First-principles data

At the r²SCAN level, migration of the oxygen interstitial in NbN [P$\bar{6}$m2] (O surrounded by 1 N and 2 Nb at the rate-determining saddle point for three-dimensional diffusion) shows a minimum O-N distance of 1.67 Å, a minimum O-Nb distance of 1.95 Å, a d(O–nearest ideal N site) of 1.11 Å and an oxygen hopping distance of 1.80 Å.